LaZnGa<sub>2</sub>Al<sub>4</sub> (P4/mmm, tetragonal) / MACE-MPA-0 (machine-learned potential) / volume: 19 Å^3/atom
VPd<sub>6</sub>In (P4/mmm, tetragonal), at 2.5 GPa / PBEsol+DMFT / largest local d moment surviving at long times in the paramagnet: 1.114 μB / largest equal-time local magnetic moment of any d shell: 2.176 μB / effective mass enhancement: 1.907
Pd<sub>5</sub>CuSn<sub>4</sub> (P4/mmm, tetragonal) / PBEsol / ΔH<sub>f</sub>: -0.4 eV per atom
Cu<sub>2</sub>Al<sub>2</sub>GeO<sub>6</sub> (C2/m, monoclinic) / SevenNet-l3i5 (machine-learned potential) / ΔH<sub>f</sub>: -1.9 eV per atom
ordered MnGa<sub>0.25</sub>Al<sub>0.75</sub> (Pmmm, orthorhombic), no spin / r2SCAN / lattice parameter a: 2.937 Å / lattice constant b: 4.046 Å / lattice constant c: 8.103 Å / calculated density: 6.388 g/cc / average nearest-neighbor distance ⟨d<sub>NN</sub>⟩: 2.482 Å
C18H8N4O2 (P21/c), at 1 GPa / MACE-MPA-0+D3(BJ) (machine-learned potential) (remark: doubtful: it relaxed to a cell whose proportions differ from the given one's by over 8%; without LO-TO splitting) / maximum zone-center phonon frequency (no LO-TO splitting): 3199 cm-1
tin(IV) sulfide, two-dimensional (2D) nanosheet, -1.2% biaxial strain in its plane / HSE06@PBE / calculated band gap: 2.4 eV
RuNi2Al3 (P-3m1) / HISS / calculated band gap: 0.0 eV
Ir<sub>3</sub>AgCu<sub>2</sub>Al<sub>2</sub> (Pmmm, orthorhombic) / r2SCAN+rVV10 / ΔH<sub>f</sub>: -0.3 eV per atom
ordered In<sub>0.5</sub>Al<sub>0.5</sub>P<sub>0.75</sub>Sb<sub>0.25</sub> (Cm, monoclinic), on the lattice of Ga2Al2P3Sb / HSE06 / Debye temperature from elastic constants: 331.6 K
calcium ferrite-type CaAl2O4 (Pnma), -3% biaxial strain in the (001) plane / HSE06 / calculated minimum direct energy gap: 6.532 eV
CuScSe2 (P3m1) / DD-RSH-CAM / calculated minimum direct energy gap: 2.470 eV
ZrHf<sub>4</sub>Co (P4/mmm, tetragonal) / TM / calculated band gap: 0.0 eV
In<sub>5</sub>CN<sub>4</sub> (I4/m, tetragonal) / PET-OMAD-S (machine-learned potential) / Hill shear modulus: 88.26 GPa / modulus of elasticity (Hill average): 224.3 GPa / c<sub>11</sub>: 269.9 GPa / c<sub>12</sub>: 103.7 GPa / c<sub>13</sub>: 115.4 GPa / c<sub>33</sub>: 260.1 GPa
C<sub>2</sub>Cl<sub>4</sub>N<sub>3</sub>P (Cmcm, orthorhombic), -3% uniaxial strain along [001] / rVV10 (remark: doubtful) / effective mass of electrons: 2.95 m₀
ZrTa7 (P4/mmm) / r2SCAN / calculated density: 15.14 g/cc / average nearest-neighbor distance ⟨d<sub>NN</sub>⟩: 2.873 Å / lattice parameter a: 4.715 Å / lattice constant c: 6.697 Å / Zr-site bond length averaged over the 8 nearest neighbours: 2.930 Å